Within r2SCAN+rVV10, the reaction C-H* + RuO4 → C-(RuO4·H)* at a full inhibitor layer of HCOOH (bound by HCOOH + OH* → CHO2* + H2O; 1.4 per nm²), less one molecule per cell, on methylated amorphous SiO2 (a model of SiOCH), with 2.8 Si-CH3 and 1.4 OH per nm² (1.45 nm² cell) (remark: one patch of a glass that a learned potential made; the slab may have a lower form) is found to have a r‡(H–O) for the reacting atoms of 1.12 angstrom, a r‡(O–C) for the reacting atoms of 2.31 angstrom and a r‡(C–H) for the reacting atoms of 1.48 angstrom.